According to r²SCAN+rVV10//rev-vdW-DF2, the surface reaction N2H4(ads) → 2 NH2(ads) on Rh(111) with 1.9 preadsorbed Cp ligands per nm² (lateral cell area: 1.57 nm²) (remark: the same calculation in rev-vdW-DF2 missed its lab check on clean surfaces' barriers; any barrier to entering the layer is left out; the slab's lower magnetic state isn't used) has an ETS relative to the gas-phase reactant of -0.88 eV.
According to r²SCAN ΔSCF on r²SCAN+rVV10 geometries, a C atom (in C4H8O; bonded to 2 H and 2 C; one of 2 alike) of reacted butanal (inserted into a surface Si-O bond) on dehydrated amorphous SiO2 with strained, exposed Si sites and 1.4 free OH/nm² (surface coverage 0.69 nm⁻²) (remark: not checked against measurements; one small patch, and a learned potential made the glass; the surface is metastable, as it has a lower form; other products may be lower) has a core-level C 1s binding-energy shift (relative to C bonded to 2 H and 2 C in gaseous butanal, a mean over 2 such atoms) of -0.71 eV, an initial-state part of the C 1s shift (relative to C bonded to 2 H and 2 C in gaseous butanal, a mean over 2 such atoms) of 0.11 eV and a final-state (screening) part of the C 1s shift (relative to C bonded to 2 H and 2 C in gaseous butanal, a mean over 2 such atoms) of -0.82 eV.
At the RPBE level, Zn substituting for Cu at the Σ5 (310)[001] symmetric tilt grain boundary in fcc Cu (one Zn atom per 0.20 nm² of boundary, pulled along its normal at 0 K with the lateral lattice held, 40-site bicrystal 3.6 Å across at its narrowest with boundaries 12 Å apart) (remark: not checked against measurements; too small to tell from the scatter between runs) shows an ideal tensile strength change vs. pristine GB of 1.1 %.
According to PBEsol on r²SCAN+rVV10 geometries, a free-standing (001) slab of monoclinic (P21/c) HfO2 with 6 cation layers (dopants in the surface cation layer: 1 Zr for Hf in a bare 2×1 cell of 53 Å²) (remark: not checked against measurements) has a solution energy (taking up monoclinic ZrO2 and giving off monoclinic HfO2) of -0.154 eV per Zr and an E_vac offset change vs. undoped film (dopant-side face − far face) of -0.07 eV.